Simulation summary

Within PET-OMat-S (machine-learned potential), ScAgZrSe4 (space group Imma) is found to have an enthalpy of formation of -1.21 eV atom⁻¹.
Within DFT-PBEsol, monoclinic Pb3ZrSn2O9 (space group Cm, No. 8) is found to have an enthalpy of formation of -1.86 eV atom⁻¹.
Within MS-PBEl, tetragonal VNiGe (space group P4/nmm, No. 129) (remark: doubtful: it includes the strain energy of another functional's geometry) is found to have an enthalpy of formation of -0.36 eV atom⁻¹.
rhombohedral BaPbCl (space group R-3m, No. 166) was studied in SevenNet-0+D3(BJ) (machine-learned potential), where its enthalpy of formation equals -1.58 eV atom⁻¹.
Within r²SCAN-L, rhombohedral BaNiC2O6 (space group R-3m, No. 166) (remark: not the ground state; doubtful: it includes the strain energy of another functional's geometry) is found to have an enthalpy of formation of -1.80 eV atom⁻¹.
rhombohedral Sc2RuAlO6 (space group R-3, No. 148) was studied in WC (remark: doubtful: it includes the strain energy of another functional's geometry), where its enthalpy of formation equals -2.78 eV atom⁻¹.
Within DFT-PBEsol, tetragonal Hg2GeTe4 (space group I-4, No. 82) is found to have an enthalpy of formation of -0.09 eV atom⁻¹.
rhombohedral Pt3CuSi6 (space group R-3m, No. 166) was studied in DFT-r2SCAN, where its enthalpy of formation equals -0.37 eV atom⁻¹.
Within PET-OMat-S (machine-learned potential), cubic TaNb2 (space group Fd-3m, No. 227) is found to have an enthalpy of formation of 0.15 eV atom⁻¹.
Within DFT-PBEsol, rhombohedral In3Al2N2Sb3 (space group R3m, No. 160) is found to have an enthalpy of formation of 0.12 eV atom⁻¹.
Within r²SCAN-L, hexagonal CoMoAs2 (space group P63/mmc, No. 194) is found to have an enthalpy of formation of -0.25 eV atom⁻¹.
orthorhombic HfVMo2N2 (space group Amm2, No. 38) was studied in DFT-PBEsol, where its enthalpy of formation equals -0.77 eV atom⁻¹.